We ran DFT-PBEsol on neutral antisite W on the Mo sublattice (W(Mo)) in Nb2W3Mo2 (R-3m, no. 166) (28-atom supercell) and found that its density of states within about 0.4 eV of the Fermi energy is 0.462 states/eV per atom. When Ge5Si2C (Cmm2) is calculated with HISS (remark: doubtful), the density of states within about 0.4 eV of the Fermi energy is 0.022 states/eV per atom. We ran DFT (LDA) on TaRh2 (I4_1/amd, no. 141) and found that its density of states within about 0.4 eV of the Fermi energy is 0.592 states/eV per atom. When ordered In2.5Ga0.5N2Sb (Cm, no. 8) is calculated with MVS, the density of states within about 0.4 eV of the Fermi energy is 0.100 states/eV per atom. We ran DFT (LDA) on Pb substituting for Al (6-fold site) in Y3Ag2Al7 (C2/m) (1 in 21) and found that its density of states within about 0.4 eV of the Fermi energy is 0.352 states/eV per atom. We ran DFT-HSE06 on ordered Zr2Al0.5In0.5 (Amm2, no. 38) and found that its density of states within about 0.4 eV of the Fermi energy is 0.707 states/eV per atom and its mixing energy relative to Zr2In and Zr2Al in the P63/mmc structure is 9.334 meV/atom. When Mg7CuPb4 (Fd-3m, no. 227) (far configuration) is calculated with DFT-PBEsol, the density of states within about 0.4 eV of the Fermi energy is 0.229 states/eV per atom and the defect pairing energy (negative when pairing is favourable) is 0.100 eV. When Ir substituting for Rh in ScRh2Ni (P4/mmm) (1 in 16) is calculated with SCAN+rVV10, the density of states within about 0.4 eV of the Fermi energy is 0.967 states/eV per atom. When neutral antisite Ga on the Zn sublattice (Ga(Zn)) (next to 4 Mg and 8 Pd) in MgPd4Zn2Ga (P4/mmm, no. 123) (32-atom supercell) is calculated with DFT-r2SCAN, the density of states within about 0.4 eV of the Fermi energy is 0.305 states/eV per atom. When Hf substituting for Ti in TiCu2Al (Fm-3m) (1 in 8) is calculated with HSE12s, the density of states within about 0.4 eV of the Fermi energy is 0.334 states/eV per atom. When a neutral vacancy on the Y sublattice (V(Y)) (site 5 of 5) in LaY14Zr (P4/mmm, no. 123) (32-atom supercell) is calculated with HISS, the density of states within about 0.4 eV of the Fermi energy is 1.312 states/eV per atom. We ran rVV10 on Nb2W2S7Te (P3m1) and found that its density of states within about 0.4 eV of the Fermi energy is 0.451 states/eV per atom. We ran DFT-r2SCAN on La2FePd3As4 (C222, no. 21) (remark: not the ground state) and found that its density of states within about 0.4 eV of the Fermi energy is 0.415 states/eV per atom, its degree of spin polarisation around EF is -18.94 % and its maximum site-projected spin moment is 2.889 Bohr magnetons. We ran BLYP on an Ag-on-Cu substitution (Ag(Cu)) in Ca3Ni4Cu4 (I-42m, no. 121) (sublattice concentration 1/12) and found that its density of states within about 0.4 eV of the Fermi energy is 0.647 states/eV per atom. When a neutral vacancy on the La sublattice (V(La)) in LaZrGe (I4/mmm, no. 139) (30-atom supercell) is calculated with HISS, the density of states within about 0.4 eV of the Fermi energy is 0.889 states/eV per atom. When Zr2GaC (R-3m) is calculated with mBEEF, the density of states within about 0.4 eV of the Fermi energy is 0.340 states/eV per atom. We ran vdW-DF2 on a Pb-on-Co substitution (Pb(Co)) in Heusler NbCo2Al (sublattice concentration 1/16) and found that its density of states within about 0.4 eV of the Fermi energy is 0.666 states/eV per atom, its degree of spin polarisation around EF is -18.81 %, its net spin magnetization integrated over the cell is 14.56 Bohr magnetons and its maximum site-projected spin moment is 1.030 Bohr magnetons. When ordered Hf0.75Ti1.25CoAu (Cm, no. 8) is calculated with DFT-PBEsol, the density of states within about 0.4 eV of the Fermi energy is 0.825 states/eV per atom and the mixing energy relative to Hf2CoAu and Ti2CoAu in the P21/m structure is 23.78 meV/atom. When TiCr3C2N2 (C2/m, no. 12) is calculated with r2SCAN+rVV10, the density of states within about 0.4 eV of the Fermi energy is 0.470 states/eV per atom. When a Zr-on-Fe substitution (Zr(Fe)) in FeSi2 (P4/mmm, no. 123) (sublattice concentration 1/8) is calculated with PBEsol+SOC, the density of states within about 0.4 eV of the Fermi energy is 0.525 states/eV per atom, the net spin magnetization integrated over the cell is 2.673 Bohr magnetons, the maximum site-projected spin moment is 0.415 Bohr magnetons and the largest orbital moment magnitude on any atom is 0.006 Bohr magnetons. When Si substituting for Ga (2-fold site) in FeGa5 (I4/mcm) (1 in 20) is calculated with DFT-r2SCAN, the density of states within about 0.4 eV of the Fermi energy is 0.453 states/eV per atom, the degree of spin polarisation around EF is -39.64 % and the maximum site-projected spin moment is 1.361 Bohr magnetons. When a Ta-on-Ca substitution (Ta(Ca)) in Sr2CaAu2 (P4/mbm, no. 127) (sublattice concentration 1/6) is calculated with HSEsol, the density of states within about 0.4 eV of the Fermi energy is 0.544 states/eV per atom. When a Re-on-Al substitution (Re(Al)) in NiAs-type AlAs (P6_3/mmc, no. 194) (sublattice concentration 1/36) is calculated with DFT-PBEsol (remark: doubtful), the density of states within about 0.4 eV of the Fermi energy is 0.289 states/eV per atom. We ran DFT (LDA) on UNiSn (F-43m, no. 216) and found that its density of states within about 0.4 eV of the Fermi energy is 2.171 states/eV per atom, its degree of spin polarisation around EF is 75.59 % and its maximum site-projected spin moment is 1.676 Bohr magnetons. We ran DFT-r2SCAN on a Sn-on-Ru substitution (Sn(Ru)) (site 2 of 2) in 9R-BaRuO3 (R-3m, no. 166) (sublattice concentration 1/6) (remark: doubtful: the average over energy may be far from the value at the Fermi level itself, and can even change the other way) and found that its density of states within about 0.4 eV of the Fermi energy is 0.569 states/eV per atom. When a neutral vacancy on the Ti sublattice (V(Ti)) in Ti2NbB4 (Immm, no. 71) (35-atom supercell) is calculated with DFT-HSE06, the density of states within about 0.4 eV of the Fermi energy is 0.254 states/eV per atom. When Ti2Pt3Se10 (C2/m, no. 12) is calculated with DFT (LDA), the density of states within about 0.4 eV of the Fermi energy is 0.316 states/eV per atom. When the neutral La self-interstitial (La(i)) in LaYGa2Al2 (P-3m1, no. 164) (24-atom supercell) is calculated with DFT-HSE06, the density of states within about 0.4 eV of the Fermi energy is 0.324 states/eV per atom. We ran r2SCAN+SOC on TiAl2 (I41/amd) and found that its density of states within about 0.4 eV of the Fermi energy is 0.418 states/eV per atom. We ran rVV10 on Nb substituting for W (next to 3 S and 3 Te) in Ta2W2S7Te (P3m1) (1 in 8) and found that its density of states within about 0.4 eV of the Fermi energy is 0.499 states/eV per atom. When a Pd-on-Ni substitution (Pd(Ni)) (site 1 of 2) in HfTaNi6 (P-6m2, no. 187) (sublattice concentration 1/18) is calculated with SOGGA, the density of states within about 0.4 eV of the Fermi energy is 0.448 states/eV per atom. When Cr substituting for Al in MoSi2-type Au2Al (I4/mmm) (1 in 9) is calculated with DFT-PBEsol, the density of states within about 0.4 eV of the Fermi energy is 0.288 states/eV per atom, the degree of spin polarisation around EF is 16.49 %, the net spin magnetization integrated over the cell is 3.005 Bohr magnetons and the maximum site-projected spin moment is 3.177 Bohr magnetons.